DFT results

[r²SCAN+rVV10] Ru(0001), with a quarter layer of O in hcp hollows (2×2), band of the antisymmetric Ru-O stretch of O bonded to Hf and three Ru (2 modes per cell) at the reacting site after the step Hf(NMe2)4 → Hf(NMe2)3* + NMe2*, 1.0 nm² cell (remark: not checked against measurements; the product may have lower forms): integrated IR absorption intensity per cell, polarised along the surface normal = 1.1 km/mol
[harmonic transition-state theory on RPBE//rev-vdW-DF2] the reaction MoOCl3* → MoCl3* + O* on Mo(110) precovered with 10.7 H per nm², 1.12 nm² cell (remark: may be too fast, as any rise to the separated fragments isn't counted): log10 of the probability of reaction per impinging gas molecule at 300 °C, provided the layer does not block it = 0.0
[PBEsol] Ni diffusion in the fcc Rh matrix, away from grain boundaries (remark: the same calculation in r2SCAN missed its lab check): diffusion activation energy Q, including any defect formation = 3.77 eV
[r²SCAN ΔSCF on r²SCAN+rVV10 geometries] hydroxylated wurtzite ZnO(0001), with 5.6 bridging OH per nm², C atom (in C4H12GaN2; bonded to 3 H and N; C-N 1.47 Å; one of 2 alike) of the adsorbed product of the step O-H* + Ga(NMe2)3 → O-Ga(NMe2)2* + HNMe2, coverage 0.92 per nm² (remark: its lab check passed, but had no case like this; the slab has an unscreened polarization field; the slab's own field lowers the top's lines by roughly 0.2 eV against the substrate's; the product may have lower forms): EB(C 1s) (adsorbate-free surface E_vac = 0, calibrated to one experimental line) = 288.78 eV